Calculated properties

tetragonal (P42/nmc) Hf0.5Zr0.5O2 with Al on 6.25% of the cation sites, compensating vacancies on 1.56% of the O sites and uncompensated vacancies on 3.12% of the O sites, stress-free, one quasi-random Hf15Zr15Al2O61 cell by HSE06 on r2SCAN+rVV10 geometries (remark: not checked against measurements) -> calculated band-gap energy (counting any defect levels) 2.03 eV
gas-phase negative ion formation via e⁻ + InH(NH2)2 → In(NH2)2 + H⁻ by ωB97M-V//ωB97X-D3(BJ) (remark: not checked against measurements) -> E_th (thermochemical, 0 K) 2.32 eV
antiparallel bilayer of PtSe2 on HfSe2 with its upper layer shifted 5/6 of the cell's long diagonal from AbC CbA stacking, sites lettered from the bottom, anions in capitals, strained to a common lattice, AbC AcB is at 1/3 by r2SCAN+rVV10 (remark: not checked against measurements) -> total energy relative to the AbC AcB stacking 57.71 meV per unit cell, spacing of the atomic planes bounding the van der Waals gap 3.497 Å, ΔV (top vacuum − bottom vacuum) 25.4 mV
the reaction AlH3(N(CH3)3)* → AlH2(N(CH3)3)* + H* on Al-terminated RuAl(100) precovered with 2.5 acac per nm², 1.61 nm² cell, acac: acetylacetonate by rev-vdW-DF2 (remark: this method missed its lab check on clean surfaces' barriers; the clean surface's cell may differ in width) -> TS energy shift, covered minus clean surface, gas-referenced 0.51 eV
a-InGaZnO4, Zn atom (neighbours O at 1.98, 2.00, 2.03, 2.10 and 2.40 Å; nearest metal Ga at 2.88 Å; 4.21 Å from the defect) at an O vacancy holding two H (charge +1; as two H on metals; the missing O was bonded to 2 In, 1 Ga and 1 Zn; nearest metals In at 2.1 Å, Zn at 2.2 Å, Ga at 2.3 Å, In at 2.7 Å and Zn at 3.1 Å) by r2SCAN (remark: a learned potential made the glass; the structure isn't a minimum in HSE06; this form is never the stable one in HSE06) -> integrated s spin density within the atom's PAW sphere 0.003 electrons, n_p↑ − n_p↓ within the atomic PAW sphere 0.005 electrons, d component of the site-projected spin magnetisation (PAW sphere) 0.009 electrons
rs-Al0.67Sc0.33N with 4.17 cation% B, stress-free, one quasi-random Al30Sc16B2N48 cell by PBEsol (remark: the same calculation in r2SCAN+rVV10 missed its lab check) -> relative energy with respect to the wurtzite phase 43.7 meV per formula unit
gaseous TaH2Cl2, name: dichlorodihydridotantalum by r2SCAN-D4//ωB97X-D3(BJ) (remark: not checked against measurements) -> VIE 7.90 eV, adiabatic ionization potential 7.65 eV, vertical electron affinity (VEA) 1.10 eV, EA_ad 1.37 eV, anion vertical detachment energy 1.81 eV
zinc-blende GaP (F-43m), As on Ga's site by DD-RSH-CAM -> 0–0 transition energy for hole capture starting from charge state 0 1.21 eV, reorganisation energy λ for hole capture by a centre of charge 0 0.25 eV, mean phonon energy E_ph for capture of a hole by the 0 charge state 35 meV, Huang–Rhys factor (lower bound) for hole capture in the 0 charge state 7.2, classical activation energy for non-radiative capture of a hole by the defect with charge 0 0.93 eV, luminescence band maximum for radiative capture of a hole by the defect with charge 0 0.96 eV
bare siloxane-terminated α-quartz SiO2(0001), reaction H2O → OH* + H* (dissociative adsorption), 1.44 nm² cell by r2SCAN+rVV10 (remark: the saddle covers only part of the step) -> ZPE correction to the activation energy relative to the adsorbed state -0.01 eV, ΔZPE (separated reactants → transition state) 0.02 eV
NH2/H-terminated AlN(10-10) (one NH2 on each surface Al, one H on each surface N), band of the N-H stretch of weakly hydrogen-bonded NH bonded to three Al (one mode per cell) at the reacting site before the step N-H* + MoO2Cl2 → N-MoO2Cl* + HCl, 0.9 nm² cell by r2SCAN+rVV10 (remark: not checked against measurements) -> IR intensity per cell with the field normal to the surface 18 km/mol
XeF2 adsorbed on bare anatase TiO2(101), coverage 0.86 per nm², intact by rev-vdW-DF2//r2SCAN+rVV10 (remark: not checked against measurements; at best metastable, as a reacted form is lower in r2SCAN+rVV10) -> adsorption energy E_ads (negative = exothermic) -0.68 eV
bilayer of MoSSe (S-Mo-Se from the bottom) midway between AbA BaB and AbA CbC stacking, sites lettered from the bottom, anions in capitals by optB86b-vdW (remark: not checked against measurements) -> ΔV (top vacuum − bottom vacuum) 1395.4 mV
cyclo[CH(SiI)CHCHCHCH] adsorbed on Si-terminated tetragonal MoSi2(112) by optB88-vdW//rev-vdW-DF2 (remark: the same calculation in rev-vdW-DF2 missed its lab check) -> formation energy referenced to gas-phase HI, SiH4, CH4 and H2 3.32 eV
aqueous cleavage of the Si-O bond of Si(OCH3)2(CH2OC(O)(CH2CH2CH3))-OCH3 by acid hydrolysis with H3O⁺, 3 further explicit waters, etchant at 1 mol/L, associative path by PBE0-D3(BJ)/SMD//B3LYP-D4 (remark: this method missed its lab check; the change with temperature is unreliable; probably too high, as the hydronium must stay beside the bond) -> log10(k_Eyring/s⁻¹) per bond at 80 °C with 1 mol/L etchant 0.7, log10(k_Eyring/s⁻¹) per bond at 160 °C with 1 mol/L etchant 0.9
one Ni adatom on 4% biaxially tensile-strained free-standing monolayer 1H-MoS2 with two S vacancies, one on each face, as near as they can be by r2SCAN+rVV10 (remark: not checked against measurements; assumes that the spin changes freely; leaving the opening costs more) -> permeation barrier across the sheet, referenced to the landing site 0.35 eV
gas-phase dissociative ionisation to a cation made up of loosely bound fragments (GeH2(GeH3) + e⁻ → GeH2⁺ + GeH3 + 2e⁻) by r2SCAN-D4//ωB97X-D3(BJ) (remark: not checked against measurements) -> E_th (thermochemical, 0 K) 10.97 eV